Calculated properties

Mn3Co [P4/mmm] / DFT-PBE (remark: doubtful) / density of states within about 0.2 eV of the Fermi level: 0.938 states/eV per atom / mean Fermi velocity: 2.170 10⁵ m/s / spin polarisation near the Fermi level: 69.26 % / largest spin moment on one atom: 2.786 μB
tetragonal S₅V₂ [No. 139] / DFT-PBEsol / density of states within about 0.2 eV of the Fermi level: 0.648 states/eV per atom
orthorhombic AgCuInNi [No. 47] / LAK / density of states within about 0.2 eV of the Fermi level: 0.409 states/eV per atom / mean Fermi velocity: 6.666 10⁵ m/s
tetragonal HgSSnTe [No. 123], P = 1.5 GPa / DFT (LDA) / density of states within about 0.2 eV of the Fermi level: 0.362 states/eV per atom / mean Fermi velocity: 7.246 10⁵ m/s
β′-AgZn / DFT-r2SCAN / density of states within about 0.2 eV of the Fermi level: 0.234 states/eV per atom / mean Fermi velocity: 14.69 10⁵ m/s
orthorhombic Hf₂NbSi₄Ti [No. 47] / LAK / density of states within about 0.2 eV of the Fermi level: 0.470 states/eV per atom
monoclinic ordered Ta₀.₅Nb₀.₅N [No. 12], [001]–[010] shear strain: +1.5% / DFT-PBE / density of states within about 0.2 eV of the Fermi level: 0.351 states/eV per atom / energy relative to the unstrained cell: 1.186 meV/atom / shear stress: 2.316 GPa
tetragonal PbSSeZn [No. 123] / PBE+D3(BJ) / density of states within about 0.2 eV of the Fermi level: 0.208 states/eV per atom / mean Fermi velocity: 6.997 10⁵ m/s
TaNbTe2Se2, sheet / DFT-PBEsol / density of states within about 0.2 eV of the Fermi level: 0.915 states/eV per atom
PdTe2 [P-3m1], at 1.5 GPa / rSCAN / density of states within about 0.2 eV of the Fermi level: 0.469 states/eV per atom
rhombohedral C₂CrTi [No. 166] / DFT-PBEsol / density of states within about 0.2 eV of the Fermi level: 0.473 states/eV per atom / mean Fermi velocity: 2.914 10⁵ m/s
Pt3Zn2Al [P4/mmm], on the lattice of Ni3Zn2Al / PW91 (remark: doubtful: the k-mesh, or the interpolation on it, may be too coarse) / density of states within about 0.2 eV of the Fermi level: 0.248 states/eV per atom
Hf2Ge2PI [P4mm], on the lattice of Hf2Si2PI / DFT-r2SCAN (remark: doubtful) / density of states within about 0.2 eV of the Fermi level: 0.175 states/eV per atom
cubic AgCoCuIn [No. 216], P = 10 GPa / LDA (VWN) / density of states within about 0.2 eV of the Fermi level: 0.619 states/eV per atom / mean Fermi velocity: 4.695 10⁵ m/s / spin polarisation near the Fermi level: -6.92 % / largest spin moment on one atom: 0.350 μB
monoclinic GePd₂Pt₂Si₃ [No. 6], (001) in-plane biaxial strain of -4.5% / DFT (LDA) / density of states within about 0.2 eV of the Fermi level: 0.303 states/eV per atom / energy relative to the unstrained cell: 49.11 meV/atom / mean in-plane stress, positive in tension: -11.95 GPa
rhombohedral PPb₅ [No. 155] / SCAN / density of states within about 0.2 eV of the Fermi level: 0.503 states/eV per atom
trigonal Ba₂MoS₆Ti [No. 164] / DFT-r2SCAN / density of states within about 0.2 eV of the Fermi level: 0.372 states/eV per atom
rhombohedral LaPt₂Si [No. 166] / SCAN / density of states within about 0.2 eV of the Fermi level: 0.428 states/eV per atom / mean Fermi velocity: 6.398 10⁵ m/s
cubic Ti [No. 225], (110) in-plane biaxial strain of -1.5% / DFT-PBE / density of states within about 0.2 eV of the Fermi level: 1.691 states/eV per atom / mean Fermi velocity: 3.435 10⁵ m/s / energy relative to the unstrained cell: 5.385 meV/atom / mean in-plane stress, positive in tension: -2.692 GPa
Mn4GaAlB4 [C2/m] / DFT-PBE / density of states within about 0.2 eV of the Fermi level: 0.543 states/eV per atom / spin polarisation near the Fermi level: 35.76 % / largest spin moment on one atom: 0.446 μB
Ta2W3N5 [Cm], +3% biaxial strain in the (010) plane, other dimensions held / DFT-PBEsol / density of states within about 0.2 eV of the Fermi level: 0.450 states/eV per atom / energy relative to the unstrained cell: 51.12 meV/atom / mean in-plane stress, positive in tension: 24.79 GPa
orthorhombic As₃AuLa₂Si₃ [No. 38], P = 1 GPa / DFT-PBEsol / density of states within about 0.2 eV of the Fermi level: 0.441 states/eV per atom
HfNb2MoSi4 [Pmmm], at 10 GPa / DFT-r2SCAN / density of states within about 0.2 eV of the Fermi level: 0.482 states/eV per atom
monoclinic Au₂CuSn [No. 11] / DFT-PBEsol / density of states within about 0.2 eV of the Fermi level: 0.283 states/eV per atom